Calculated properties

The etch step (*O)3SiF + HF(g) + NH3(g) → (*O)2SiF2 + *OH + NH3(g) (HF breaking the Si-O back bond, with NH3 as the proton's relay) on SiO2 (amorphous, free surface OH: 1.4 nm⁻²) (cleavage of the 1.66 Å bond of the Si initially coordinated by F at 1.58 Å and O at 1.62, 1.64 and 1.66 Å, cell area 1.45 nm²) was studied in HSE06-D3(BJ)//r²SCAN+rVV10 (remark: one patch of a glass that a learned potential made; one site of one small amorphous model; other bonds change too; the surface is metastable, as it has a lower form), where its calculated gap of the thin slab with its surface states (after the step, with any gaseous product gone) equals 6.85 eV, its highest occupied level of the slab (after the step, with any gaseous product gone, relative to vacuum) equals -8.60 eV and its lowest unoccupied level of the slab (after the step, with any gaseous product gone, relative to vacuum) equals -1.75 eV.
Within HSE06-D3(BJ)//r²SCAN+rVV10, the reaction Si-H* + BEt3 → Si-BEt2* + C2H6 (ligand exchange on a hydrogen-ended surface) on Si(100)-(2×1) with a monolayer of hydrogen (one H on every dimerized Si) (cell area 1.18 nm²) (remark: its k-points omit Γ, so the gap may be too wide) is found to have a calculated gap of the thin slab with its surface states (before the step) of 2.12 eV, a highest occupied level of the slab (before the step, relative to vacuum) of -5.50 eV, a lowest unoccupied level of the slab (before the step, relative to vacuum) of -3.38 eV, a calculated gap of the thin slab with its surface states (at the transition state) of 2.11 eV, a calculated gap of the thin slab with its surface states (after the step, with any gaseous product gone) of 2.12 eV and a highest occupied level of the slab (after the step, with any gaseous product gone, relative to vacuum) of -5.21 eV.